Computed values

At the transition-state theory on rev-vdW-DF2//r²SCAN+rVV10 level, (cyclopentadienyl)tris(dimethylamido)hafnium adsorbed on a full inhibitor layer of bis(dimethylamino)dimethylsilane (bound by SiMe2(NMe2)2 + H* → SiC4H12N* + C2H7N; 2.1 per nm²) on a-SiO₂ (4.1 OH/nm²) (1.45 nm² supercell, gas pressure 10 Pa) (remark: not checked against measurements; one patch of a glass that a learned potential made; the slab has a lower form; with estimated vibrations) shows a base-10 logarithm of the equilibrium fractional coverage of the intact adsorbate at 250 °C, without reactions of -9.1. According to transition-state theory on rev-vdW-DF2//r²SCAN+rVV10, trichloro(cyclopentadienyl)hafnium adsorbed on a full inhibitor layer of (dimethylamino)trimethylsilane (bound by SiMe3(NMe2) → SiC5H14N* + ½ H2; 1.9 per nm²) on bare Ru(0001) slab (1.57 nm² supercell, gas pressure 10 Pa) (remark: not checked against measurements; it binds more strongly between the inhibitors; rates may be too high at low temperature; with estimated vibrations) has a base-10 logarithm of the equilibrium fractional coverage of the intact adsorbate at 250 °C, without reactions of -10.4.